GePbCSn (P3m1, no. 156) by GGA-PBEsol → E_form 0.75 eV/atom
ordered CuTe0.5Se0.5 (P-6m2, no. 187) by PET-OMat-S (machine-learned potential) → E_form -0.01 eV/atom
LaRu3Pb2 (P6/mmm, no. 191) by r2SCAN meta-GGA (remark: doubtful: it includes the strain energy of another functional's geometry) → E_form 0.13 eV/atom
ordered Al0.5In0.5Sb (Ima2, no. 46) by DFT-LDA → E_form -0.12 eV/atom
Mn2BiBr (R3m) by rev-vdW-DF2 → E_form 0.07 eV/atom
PtPdNi2Ge4 (Pm, no. 6) by GGA-PBE (remark: doubtful: it includes the strain energy of another functional's geometry) → E_form -0.35 eV/atom
Co5Ru3 (P-6m2, no. 187) by PET-OMat-S (machine-learned potential) → E_form 0.12 eV/atom
IrAl3 (C2/m, no. 12) by PET-OMat-S (machine-learned potential) → E_form -0.49 eV/atom
NaPbI3 (Pm-3m, no. 221) by GGA-PBEsol → E_form -0.85 eV/atom
Ba4ZrO6 (R-3c, no. 167) by r2SCAN meta-GGA (remark: doubtful: it includes the strain energy of another functional's geometry) → E_form -3.15 eV/atom
ordered SbTe0.5Se0.5 (P3m1, no. 156) by DFT-LDA → E_form -0.16 eV/atom
CuNbO3 (C2/m) by SevenNet-0 (machine-learned potential) → E_form -1.86 eV/atom